DFT results

1. Ti₆MoAl₅ [#65]: vdW-DF-cx mean density of states in a window of roughly ±0.4 eV centred on EF 0.925 states/eV per atom
2. Sn₂Cu₅S₇ [#5]: LDA mean density of states in a window of roughly ±0.4 eV centred on EF 0.367 states/eV per atom
3. ScMn₂Al₅ [#139], (001)-plane biaxial strain: +0.8%: TM mean density of states in a window of roughly ±0.4 eV centred on EF 0.444 states/eV per atom, maximum local spin moment 2.554 μ_B
4. Hf3Ta2WN6 [P3m1], -1.5% uniaxial strain along [11-20]: WC mean density of states in a window of roughly ±0.4 eV centred on EF 0.313 states/eV per atom
5. SrCaBi₆ [#65], ordered variant in P4/mmm: rMS-RPBEl mean density of states in a window of roughly ±0.4 eV centred on EF 0.486 states/eV per atom
6. Ti3NbSiC2 [Cmcm]: WC mean density of states in a window of roughly ±0.4 eV centred on EF 0.428 states/eV per atom
7. TaCu2 [Fmmm]: PBEsol (remark: doubtful: it relaxed to a cell whose proportions differ from the given one's by over 8%) mean density of states in a window of roughly ±0.4 eV centred on EF 0.723 states/eV per atom
8. AgFeSnSe₄ [#74]: PBEsol mean density of states in a window of roughly ±0.4 eV centred on EF 0.634 states/eV per atom, spin polarisation in the vicinity of the Fermi level -47.01 %, G_VRH 23.14 GPa, Hill-averaged Young's modulus 62.58 GPa, maximum local spin moment 0.869 μ_B, νH 0.352
9. Ba₃Sc₂HfO₉ [#164], (0001)-plane biaxial strain: +1%: r2SCAN mean density of states in a window of roughly ±0.4 eV centred on EF 0.803 states/eV per atom, E_strain 1.961 meV/atom, average in-plane stress (tensile positive) 2.366 GPa
10. LaMnAl₆ [#123], AFM, alternating (100) planes: r²SCAN+rVV10 mean density of states in a window of roughly ±0.4 eV centred on EF 0.420 states/eV per atom, maximum local spin moment 2.941 μ_B
11. Ca3Au2Zn2Sb4 [P-3m1], +2.4% biaxial strain in the (0001) plane, other dimensions held: HSE06 mean density of states in a window of roughly ±0.4 eV centred on EF 0.068 states/eV per atom
12. TaNb2Mo2W6 [Cm], -3% biaxial strain in the (100) plane: TASK mean density of states in a window of roughly ±0.4 eV centred on EF 0.395 states/eV per atom
13. In₄SiS₃ [#47]: r2SCAN mean density of states in a window of roughly ±0.4 eV centred on EF 0.277 states/eV per atom
14. TaW₂ [#194]: vdW-DF3-opt1 mean density of states in a window of roughly ±0.4 eV centred on EF 0.862 states/eV per atom
15. TiCo6Ge6 [P6/mmm], -0.75% uniaxial strain along [0001]: HSE06 mean density of states in a window of roughly ±0.4 eV centred on EF 0.252 states/eV per atom
16. FeSe₂I [#12]: r2SCAN mean density of states in a window of roughly ±0.4 eV centred on EF 0.612 states/eV per atom, maximum local spin moment 1.710 μ_B
17. Ag₁₂In₃Bi [#229], [001] axis strained uniaxially by -1.2%: PBEsol (remark: doubtful: the k-mesh, or the interpolation on it, may be too coarse) mean density of states in a window of roughly ±0.4 eV centred on EF 0.300 states/eV per atom
18. Ta11Cr [Cmmm], -0.8% biaxial strain in the (100) plane: r2SCAN mean density of states in a window of roughly ±0.4 eV centred on EF 1.192 states/eV per atom, E_strain 1.698 meV/atom, average in-plane stress (tensile positive) -2.101 GPa
19. HfTaNb₂O₈ [#12]: r2SCAN mean density of states in a window of roughly ±0.4 eV centred on EF 0.501 states/eV per atom
20. CoPd₇B₄ [#38]: r2SCAN mean density of states in a window of roughly ±0.4 eV centred on EF 0.400 states/eV per atom, spin polarisation in the vicinity of the Fermi level -5.36 %, maximum local spin moment 1.323 μ_B
21. TaCu₆Al₅ [#65]: SCAN+rVV10 mean density of states in a window of roughly ±0.4 eV centred on EF 0.368 states/eV per atom
22. Ca2LaAg2In7 [R-3m]: AM05 mean density of states in a window of roughly ±0.4 eV centred on EF 0.440 states/eV per atom
23. NbMo₃Se₃Te₅ [#156]: rev-vdW-DF2 mean density of states in a window of roughly ±0.4 eV centred on EF 0.304 states/eV per atom
24. VPt₂Al₄ [#166]: mBEEF (remark: not the ground state) mean density of states in a window of roughly ±0.4 eV centred on EF 0.385 states/eV per atom, maximum local spin moment 2.327 μ_B